ScPdAu$_{4}$ (010) in C2/m, monoclinic, t$_{film}$ = 8.6 Å | r2SCAN+D3(BJ)-ATM | density of states within about 0.2 eV of the Fermi energy: 0.493 states/eV per atom